First-principles data

We ran HSEsol on orthorhombic SnCd₂O₄ and found that its calculated largest spacing between adjacent energy levels near the Fermi level is 1.943 eV and its calculated highest occupied to lowest unoccupied eigenvalue gap is 1.943 eV.
We ran HISS on As substituting for S (site 2 of 3) in NaAlP2S6 (space group Fdd2) (1 in 24) and found that its calculated largest spacing between adjacent energy levels near the Fermi level is 2.128 eV, its calculated highest occupied to lowest unoccupied eigenvalue gap is 2.128 eV, its net spin magnetisation per cell is 1 Bohr magnetons and its largest single-site spin moment (m_max) is 0.377 Bohr magnetons.
When an As dopant on a Te site (next to 3 Ba, 2 Ca and 1 Sr) in ordered Ba₀.₅Sr₀.₂₅Ca₀.₂₅Te (space group P2/m) (doped with 12.5% arsenic) is calculated with r²SCAN+rVV10, the calculated largest spacing between adjacent energy levels near the Fermi level is 0.977 eV and the calculated highest occupied to lowest unoccupied eigenvalue gap is 0.113 eV.
When a Sn dopant on a Cd site in sphalerite-type CdSe (substitution level 1/16) is calculated with r²SCAN, the calculated largest spacing between adjacent energy levels near the Fermi level is 0.701 eV and the calculated highest occupied to lowest unoccupied eigenvalue gap is 0.701 eV. Experimentally, undoped CdSe (zincblende, F-43m) has a band gap of 1.7 eV (300 K).
When an I dopant on a Te site in MnCd₄Se₄Te (space group I4̄) (substitution level 1/4) is calculated with HSE06, the calculated largest spacing between adjacent energy levels near the Fermi level is 1.238 eV and the largest single-site spin moment (m_max) is 4.493 Bohr magnetons.
We ran HSE06 on a Sb dopant on a Ti site in TiZr₂SiO₈ (space group Cmm2) (substitution level 1/4) and found that its calculated largest spacing between adjacent energy levels near the Fermi level is 1.939 eV, its calculated highest occupied to lowest unoccupied eigenvalue gap is 1.939 eV, its net spin magnetisation per cell is 1 Bohr magnetons and its largest single-site spin moment (m_max) is 0.679 Bohr magnetons.
We ran RS-DDH on a neutral P-on-As antisite (site 4 of 4) in Al4B3P3As4 (space group R3m) (56-atom cell) and found that its calculated largest spacing between adjacent energy levels near the Fermi level is 1.174 eV and its calculated highest occupied to lowest unoccupied eigenvalue gap is 1.174 eV.
We ran HSE06 on the neutral In vacancy (site 1 of 5) in ordered In₀.₆₂₅Ga₀.₁₂₅Al₀.₂₅As (space group Pm) (32-atom host supercell) (remark: doubtful: the run may have ended in a false, metastable or unconverged electronic or spin state) and found that its calculated largest spacing between adjacent energy levels near the Fermi level is 0.665 eV and its calculated highest occupied to lowest unoccupied eigenvalue gap is 0.000 eV.
We ran r²SCAN+D3(BJ) on InAgP₂Se₆ (space group P3̄1c) and found that its calculated largest spacing between adjacent energy levels near the Fermi level is 0.960 eV and its calculated highest occupied to lowest unoccupied eigenvalue gap is 0.960 eV.
We ran Hartree-Fock on KC (space group I4₁/acd) and found that its calculated largest spacing between adjacent energy levels near the Fermi level is 10.56 eV and its calculated highest occupied to lowest unoccupied eigenvalue gap is 10.56 eV.
When HfSiO₄ (space group I4₁/amd) is calculated with HISS, the calculated largest spacing between adjacent energy levels near the Fermi level is 8.262 eV and the calculated highest occupied to lowest unoccupied eigenvalue gap is 8.262 eV. Experimentally, HfSiO4 (amorphous) has a band gap of 6.0 eV.
When neutral Hg on the S site (next to 4 Hg) in Hg₂CdS₃ (space group I4̄m2) (30-atom host supercell) is calculated with HSE06, the calculated largest spacing between adjacent energy levels near the Fermi level is 1.468 eV.
When AuMg₇C₁₂ (space group Cm) (far configuration) is calculated with HSE06, the calculated largest spacing between adjacent energy levels near the Fermi level is 1.285 eV and the calculated highest occupied to lowest unoccupied eigenvalue gap is 1.285 eV.
When In₃Se₂S (space group C2/m) is calculated with rev-vdW-DF2, the calculated largest spacing between adjacent energy levels near the Fermi level is 1.062 eV and the calculated highest occupied to lowest unoccupied eigenvalue gap is 1.062 eV.
When the neutral Ga vacancy (site 4 of 4) in Ga₄In₃PAs₆ (space group P1) (28-atom host supercell) is calculated with HSE06 (remark: doubtful), the calculated largest spacing between adjacent energy levels near the Fermi level is 0.564 eV, the net spin magnetisation per cell is 0.250 Bohr magnetons and the largest single-site spin moment (m_max) is 0.088 Bohr magnetons.
We ran HSE06 on Cl substituting for O (site 4 of 4) in YScNb2O8 (space group C2) (1 in 16) and found that its calculated largest spacing between adjacent energy levels near the Fermi level is 2.857 eV, its calculated highest occupied to lowest unoccupied eigenvalue gap is 1.738 eV, its net spin magnetisation per cell is 1 Bohr magnetons and its largest single-site spin moment (m_max) is 0.729 Bohr magnetons.
When Cu substituting for Zn (site 1 of 3) in Mg2Zn5O7 (space group Imm2) (1 in 10) is calculated with HSE06, the calculated largest spacing between adjacent energy levels near the Fermi level is 2.765 eV, the calculated highest occupied to lowest unoccupied eigenvalue gap is 2.765 eV, the net spin magnetisation per cell is 1 Bohr magnetons and the largest single-site spin moment (m_max) is 0.764 Bohr magnetons.
We ran HSE06 on Cd substituting for Pd (site 2 of 3) in vysotskite (PdS) (space group P42/m) (1 in 16) and found that its calculated largest spacing between adjacent energy levels near the Fermi level is 0.850 eV and its calculated highest occupied to lowest unoccupied eigenvalue gap is 0.850 eV. Experiment gives PdS (P42/m) a band gap of 1.6 eV (approximate, n-type).
We ran PBE0 on the neutral Te vacancy (site 3 of 4) in HgCd₅Te₆ (space group R3) (24-atom host supercell) and found that its calculated largest spacing between adjacent energy levels near the Fermi level is 1.906 eV and its calculated highest occupied to lowest unoccupied eigenvalue gap is 1.906 eV.
When a Ti dopant on a Cr site in Cr₄MnMgSe₈ (space group I4̄m2) (substitution level 1/8) is calculated with HSE06 (remark: doubtful), the calculated largest spacing between adjacent energy levels near the Fermi level is 1.259 eV.
We ran rev-vdW-DF2 on InGa5P5As (space group Cm) and found that its calculated largest spacing between adjacent energy levels near the Fermi level is 0.538 eV and its calculated highest occupied to lowest unoccupied eigenvalue gap is 0.538 eV.
When a Se dopant on a Br site in ordered YOBr₀.₅I₀.₅ (space group P4mm) (substitution level 1/4) is calculated with HSE06+D3(BJ), the calculated largest spacing between adjacent energy levels near the Fermi level is 3.009 eV, the calculated highest occupied to lowest unoccupied eigenvalue gap is 1.198 eV and the net spin magnetisation per cell is 1 Bohr magnetons.
When a Ru dopant on a Ge site in rutile GeO₂ (space group P4₂/mnm) (substitution level 1/16) is calculated with PBEsol, the calculated largest spacing between adjacent energy levels near the Fermi level is 0.650 eV and the calculated highest occupied to lowest unoccupied eigenvalue gap is 0.650 eV. In experiments on undoped GeO2 (rutile, P42/mnm), the band gap is 4.68 eV.
When CdSr₂O₃ (space group Imm2) is calculated with PBEsol0, the calculated largest spacing between adjacent energy levels near the Fermi level is 3.524 eV and the calculated highest occupied to lowest unoccupied eigenvalue gap is 3.524 eV.
When the neutral Se vacancy (site 3 of 5) in Zn₃Cd₃SSe₅ (space group P3m1) (36-atom host supercell) is calculated with HSE06 (remark: doubtful), the calculated largest spacing between adjacent energy levels near the Fermi level is 1.807 eV.
When Cd4Se3Te (space group P-4m2) is calculated with vdW-DF3-opt1, the calculated largest spacing between adjacent energy levels near the Fermi level is 0.239 eV and the calculated highest occupied to lowest unoccupied eigenvalue gap is 0.239 eV.
We ran HSE06 on neutral Se on the Li site (site 1 of 2) in AlTlLi₂Se₄ (space group I4̄) (40-atom host supercell) (remark: doubtful) and found that its calculated largest spacing between adjacent energy levels near the Fermi level is 0.852 eV.
When ZrLi₂Cs₂Se₄ (space group C222) is calculated with HSE06, the calculated largest spacing between adjacent energy levels near the Fermi level is 3.425 eV and the calculated highest occupied to lowest unoccupied eigenvalue gap is 3.425 eV.
We ran r²SCAN on the neutral Ga vacancy (site 4 of 5) in ordered In₀.₃₇₅Ga₀.₆₂₅N (space group Pm) (32-atom host supercell) and found that its calculated largest spacing between adjacent energy levels near the Fermi level is 0.400 eV and its calculated highest occupied to lowest unoccupied eigenvalue gap is 0.400 eV.
When neutral Al on the As site (next to 2 Al and 2 In) in ordered In₀.₂Al₀.₈P₀.₄As₀.₆ (space group I4̄m2) (30-atom host supercell) is calculated with HSE06, the calculated largest spacing between adjacent energy levels near the Fermi level is 0.425 eV and the calculated highest occupied to lowest unoccupied eigenvalue gap is 0.000 eV.
When a Zn dopant on a Tl site in CdTlCl₃ (space group Imma) (substitution level 1/6) is calculated with HSE06, the calculated largest spacing between adjacent energy levels near the Fermi level is 3.151 eV and the calculated highest occupied to lowest unoccupied eigenvalue gap is 0.000 eV.
We ran HSE06 on Pb₆S₅Se (space group Pmmm) and found that its calculated largest spacing between adjacent energy levels near the Fermi level is 0.824 eV and its calculated highest occupied to lowest unoccupied eigenvalue gap is 0.824 eV.